Computed values

At the r2SCAN+rVV10 level, Al2B4N5Sb [Amm2] shows a density of states within about 0.4 eV of the Fermi level of 0.141 states/eV per atom.
At the PBEsol level, zirconium carbide (ZrC12) [Fm-3m] shows a density of states within about 0.4 eV of the Fermi level of 0.444 states/eV per atom.
According to PBE, Ti3VO8 [P-4m2] (remark: doubtful: the average over energy may be far from the value at the Fermi level itself, and can even change the other way) has a density of states within about 0.4 eV of the Fermi level of 0.243 states/eV per atom and a spin polarisation near the Fermi level of 87.74 %.
According to WC, RhMnS4 [P21/c] (remark: doubtful) has a density of states within about 0.4 eV of the Fermi level of 0.167 states/eV per atom.
At the LAK level, manganese iron arsenide (MnFeAs) [P4/nmm] shows a density of states within about 0.4 eV of the Fermi level of 0.653 states/eV per atom and a largest spin moment on one atom of 3.779 μB. In experiments on MnFeAs (P4/nmm), the ordered moment is 3.6 μB (for Mn, neutron diffraction).
According to PBE, potassium tetraoxoruthenate(VII) [I41/a] (+1.5% biaxial strain in the (110) plane) (remark: doubtful: the average over energy may be far from the value at the Fermi level itself, and can even change the other way) has a density of states within about 0.4 eV of the Fermi level of 0.541 states/eV per atom and a spin polarisation near the Fermi level of 54.75 %.
According to PBE, Co6ZrSiGe5 [P6mm] (remark: doubtful: the average over energy may be far from the value at the Fermi level itself, and can even change the other way) has a density of states within about 0.4 eV of the Fermi level of 0.679 states/eV per atom.
At the PBE level, barium yttrium copper oxide (Ba2YCu3O8) [P4/mmm] (-3% biaxial strain in the (001) plane) (remark: doubtful) shows a density of states within about 0.4 eV of the Fermi level of 0.499 states/eV per atom.
At the PBE+D3(BJ) level, niobium tungsten molybdenum selenide (NbWMo2Se8) [Pmm2] (+1.6% biaxial strain in the (010) plane, other dimensions held) (remark: doubtful) shows a density of states within about 0.4 eV of the Fermi level of 0.257 states/eV per atom.
According to MS2, NiSi [Pnma] (on the lattice of TiSi) has a density of states within about 0.4 eV of the Fermi level of 0.555 states/eV per atom.
According to optB88-vdW, PtS2 [Pa-3] has a density of states within about 0.4 eV of the Fermi level of 0.713 states/eV per atom, a shear modulus (Hill average) of 44.36 GPa, a Young's modulus (Hill average) of 119.6 GPa and an energy relative to the octahedral (1T) structure of 250.1 meV/atom.
At the r2SCAN level, WFe2 [P63/mmc] shows a density of states within about 0.4 eV of the Fermi level of 0.839 states/eV per atom, a spin polarisation near the Fermi level of -7.09 % and a largest spin moment on one atom of 2.546 μB.
At the RPBE level, cobalt nickel silicide (Co3Ni5Si8) [Pm] shows a density of states within about 0.4 eV of the Fermi level of 0.334 states/eV per atom.
At the BLYP level, vanadium niobium tantalum oxide (VNb2TaO8) [P2/m] (+1% uniaxial strain along [100]) (remark: doubtful) shows a density of states within about 0.4 eV of the Fermi level of 0.444 states/eV per atom, a spin polarisation near the Fermi level of 34.09 % and a largest spin moment on one atom of 1.737 μB.
According to PBEsol, L12 ZnPt3 has a density of states within about 0.4 eV of the Fermi level of 0.766 states/eV per atom.
At the r2SCAN+rVV10 level, tungsten rhenium telluride (WReTe4) [Pm] shows a density of states within about 0.4 eV of the Fermi level of 0.360 states/eV per atom.